DFT results

Crystal, Space group, System, Theory, Result
orthorhombic Ta2NbW3, "Cmmm, orthorhombic", -, DFT-r2SCAN, maximum first-shell bond length around tantalum 2.808 Å
monoclinic Ti4Ta3VC8, "C2/m, monoclinic", -1.2% uniaxial strain along [001], DFT-r2SCAN, maximum first-shell bond length around tantalum 2.198 Å; mean ε_trans 0.255 %